Computed values

We ran r²SCAN+rVV10 on HfSe₂IBr [P1̄] and found that its Hf 5d orbital occupancy per atom is 2.7, its Se 4p orbital occupancy per atom is 4.2, its normalized first moment of the occupied Se 4p projected density of states about the VBM is -2.88 eV, its I 5p orbital occupancy per atom is 5.2, its normalized first moment of the occupied I 5p projected density of states about the VBM is -2.14 eV and its Br 4p orbital occupancy per atom is 5.3.
We ran r²SCAN+rVV10 on PbYSbI2 [P3m1] and found that its nearest-neighbour bond length d(Y–Sb) is 3.04 angstrom, its nearest-neighbour bond length d(Y–I) is 3.17 angstrom, its nearest-neighbour bond length d(Pb–Sb) is 3.20 angstrom and its nearest-neighbour bond length d(Pb–I) is 3.26 angstrom.